Simulation summary

| Formula | Case | Method | Computed bandgap energy [eV] | observed |
|---|---|---|---|---|
| zincblende indium(III) nitride | -3% biaxial strain parallel to (001) | HSEsol | 0.46 | unstrained InN (zincblende, F-43m): band gap 0.61 eV (direct) |